SiGe (Cm, no. 8) by r2SCAN meta-GGA => a-axis length 13.01 Å, b 3.922 Å, c lattice constant 5.547 Å
NbPt₆In (P4/mmm, no. 123), Ti_{Nb} defect, sublattice concentration 1/4 by r2SCAN meta-GGA => a-axis length 3.988 Å, c lattice constant 7.973 Å, mean distance between the dopant and its 12 nearest neighbours 2.773 Å, relative variation of the volume per atom -0.536 %
Mn₂CoO₆ (C2/m, no. 12) by r2SCAN+D3(BJ) (remark: not the ground state) => a-axis length 12.08 Å, b 2.841 Å, c lattice constant 5.551 Å, crystal density 4.713 g/cm3, mean nearest-neighbour distance 1.879 Å, lattice parameter β (conventional cell) 101.7 °
LaLuO₃ (Pnma, no. 62), Hf_{La} defect, sublattice concentration 1/8 by r2SCAN meta-GGA => a-axis length 5.981 Å, b 8.315 Å, c lattice constant 5.793 Å, mean distance between the dopant and its 8 nearest neighbours 2.437 Å, relative variation of the volume per atom -1.605 %
MgGeO₃ ilmenite, Sn_{Mg} defect, sublattice concentration 1/8 by HSE06 hybrid DFT => a-axis length 4.994 Å, c lattice constant 14.00 Å, mean distance between the dopant and its 6 nearest neighbours 2.347 Å, relative variation of the volume per atom 4.213 %
MgZn₄S₃Te₂ (Cm, no. 8) by r2SCAN meta-GGA => a-axis length 7.002 Å, b 4.043 Å, c lattice constant 16.96 Å
AlGeP (P3m1, no. 156), Pb_{Ge} defect (next to 1 Al and 3 Ge), sublattice concentration 1/8 by r2SCAN meta-GGA => a-axis length 3.953 Å, c lattice constant 9.712 Å, mean distance between the dopant and its 4 nearest neighbours 2.605 Å, relative variation of the volume per atom 2.697 %
Zn₃Si₃WO₁₂ (R3, no. 146), Hg_{Zn} defect, sublattice concentration 1/6 by HSE06 hybrid DFT => a-axis length 10.98 Å, c lattice constant 7.456 Å, mean distance between the dopant and its 4 nearest neighbours 2.236 Å, relative variation of the volume per atom 1.814 %
HfFe₄Al₈ (I4/mmm, no. 139), Mn_{Fe} defect, with 25% manganese by r2SCAN meta-GGA => a-axis length 8.591 Å, c lattice constant 4.982 Å, mean distance between the dopant and its 10 nearest neighbours 2.544 Å, relative variation of the volume per atom 1.326 %
HfTaFe₄ (F4̄3m, no. 216), Nb_{Ta} defect, with 12.5% niobium by r2SCAN meta-GGA => a-axis length 6.941 Å, mean distance between the dopant and its 16 nearest neighbours 2.914 Å, relative variation of the volume per atom 0.106 %
hexagonal TiB₂, Al_{Ti} defect, sublattice concentration 1/8 by r2SCAN meta-GGA => a-axis length 3.014 Å, c lattice constant 3.240 Å, mean distance between the dopant and its 12 nearest neighbours 2.373 Å, relative variation of the volume per atom -0.172 %
CaMg₂Al₂N₄ (Cm, no. 8), O_{N} defect (site 3 of 4), with 8.33% oxygen by r2SCAN meta-GGA => a-axis length 11.36 Å, b 3.261 Å, c lattice constant 8.023 Å, mean distance between the dopant and its 4 nearest neighbours 2.034 Å, relative variation of the volume per atom 0.916 %
Hf₂ZrTi₂S₁₀ (P3m1, no. 156), Br_{S} defect (site 8 of 10), sublattice concentration 1/30 by r2SCAN+rVV10 => a-axis length 3.559 Å, c lattice constant 29.18 Å, mean distance between the dopant and its 3 nearest neighbours 2.779 Å, relative variation of the volume per atom 0.320 %
Sc2PdAu (P4/mmm) by r2SCAN meta-GGA => a-axis length 3.337 Å, c lattice constant 6.692 Å
YScPd₂Ga₂ (P3̄m1, no. 164) by r2SCAN meta-GGA => a-axis length 4.415 Å, c lattice constant 6.625 Å, crystal density 7.217 g/cm3, mean nearest-neighbour distance 2.713 Å, minimum nearest-neighbour distance 2.549 Å
LaSO (Cmce, no. 64), Cl_{S} defect, with 8.33% chlorine by DFT (PBEsol) => a-axis length 13.19 Å, b 5.885 Å, c lattice constant 5.875 Å, ⟨dNN⟩ at the dopant site 2.858 Å, relative variation of the volume per atom 0.753 %
MgLaRu (P31m, no. 157), Au_{Ru} defect (next to 3 La and 6 Mg), sublattice concentration 1/9 by r2SCAN meta-GGA => a-axis length 7.386 Å, c lattice constant 4.252 Å, mean distance between the dopant and its 9 nearest neighbours 2.925 Å, relative variation of the volume per atom 1.462 %
MgLaNO (Pmc2₁, no. 26), Au_{Mg} defect, sublattice concentration 1/8 by r2SCAN meta-GGA => a-axis length 4.042 Å, b 6.229 Å, c lattice constant 5.291 Å, mean distance between the dopant and its 4 nearest neighbours 2.609 Å, relative variation of the volume per atom 1.546 %
AgZn₅Ga₄ (R3̄m, no. 166) by r2SCAN meta-GGA => a-axis length 2.985 Å, c lattice constant 62.13 Å
In₃GaNAs₃ (Cm, no. 8) by r2SCAN meta-GGA => a-axis length 13.40 Å, b 4.046 Å, c lattice constant 7.013 Å, crystal density 5.789 g/cm3, mean nearest-neighbour distance 2.326 Å, lattice parameter β (conventional cell) 99.82 °
α-Ga2O3 (R-3c), Cd substituting for Ga, 1 in 28 by r2SCAN meta-GGA => a-axis length 5.008 Å, c lattice constant 13.49 Å, mean distance between the dopant and its 6 nearest neighbours 2.189 Å, relative variation of the volume per atom 1.312 %
InGa2Al2P5 (Cm) by r2SCAN meta-GGA => a-axis length 13.00 Å, b 3.921 Å, c lattice constant 9.622 Å
L12 Pt₃Sn (Pm3̄m, no. 221), Ru_{Sn} defect, sublattice concentration 1/8 by r2SCAN meta-GGA => a-axis length 4.016 Å, mean distance between the dopant and its 12 nearest neighbours 2.805 Å, relative variation of the volume per atom -0.670 %
Ba₂MgGa₇ (P4̄m2, no. 115), La_{Ba} defect, with 25% lanthanum by r2SCAN meta-GGA => a-axis length 4.512 Å, c lattice constant 10.99 Å, mean distance between the dopant and its 16 nearest neighbours 3.475 Å, relative variation of the volume per atom -2.509 %